Calculated properties

Task: estimate the r2SCAN+rVV10 result for Ir2Si (Pnma).
Answer: density of states within about 0.4 eV of the Fermi energy 0.447 states/eV per atom